* AgCd2GaSe4 in I-42m: r2SCAN+rVV10 and r2SCAN electron–LO-phonon coupling constant αe 0.317, stabilisation energy of the electron polaron 7.9 meV, polaronic electron mass 0.10 m₀, Fröhlich coupling constant α for holes 0.773, hole-polaron binding energy Eb 19 meV, average LO phonon energy 25 meV